First-principles data

| crystal | symmetry | case | functional | remark | surface energy [J/m²] |
|---|---|---|---|---|---|
| (10-12) magnesium telluride surface | P6422 | - | r²SCAN+rVV10 | - | 0.29 |
| (100) C12H8N4S2 surface | P21/c | - | r²SCAN+rVV10 | - | 0.12 |
| LiMo4Co5Ge5 | I-4 | (110) surface, no spin | r²SCAN+rVV10 | may be polar | 2.59 |
| (11-21) Fe7B3 surface | P63mc | - | PBEsol | - | 3.21 |
| (321) germanium(IV) fluoride surface | I-43m | - | r2SCAN | - | 0.07 |
| (221) Mo2CrB2 surface | P4/mbm | no spin | PBEsol | - | 3.63 |
| (01-13) Sc2Pd3PtGa2 surface | P3m1 | - | r2SCAN | - | 1.40 |
| (103) YCo surface | I41/amd | - | r2SCAN | - | 1.48 |
| NiTh2SnF4 | R3m | (10-17) surface, no spin | r2SCAN | may be polar | 0.90 |
| (11-20) La2CuGaO6 surface | R32 | - | r²SCAN+U | - | 1.24 |
| (10-10) Li2Ca2NdYF12 surface | P3 | - | r2SCAN | - | 0.70 |
| (011) Ni3Fe2CrO7F surface | Imma | - | r²SCAN+U | - | 1.61 |
| CoMn2Br6 | Pnnm | (010) surface | r²SCAN+rVV10 | - | 0.28 |
| (121) Ni2CrS4 surface | Imma | - | r2SCAN | - | 0.84 |
| (101) MnTh2N4 surface | I4/mmm | - | PBEsol | - | 1.67 |
| (0001) dimolybdenum carbide surface | P-31m | - | r2SCAN | - | 2.98 |
| Mg4NiMn3O8 | R-3m | (12-32) surface | r²SCAN+U | - | 1.50 |
| (100) Cr3Co2SiC surface | Fd-3m | - | PBEsol | - | 3.25 |
| (001) Cd3Cr8GeS16 surface | P-4m2 | - | r2SCAN | may be polar | 0.73 |
| (20-21) ZrNb2N2 surface | P63/mmc | - | PBEsol | - | 2.44 |
| (331) bismuth pyrotitanate surface | Fd-3m | - | r2SCAN | - | 0.63 |
| (010) Ta12Mn12C5 surface | Imm2 | - | r2SCAN | - | 2.77 |
| (102) MnCoGe4 surface | I4/m | - | r2SCAN | - | 0.80 |
| (100) LiMgNi2Ti8N12 surface | C2/m | - | r2SCAN | - | 1.13 |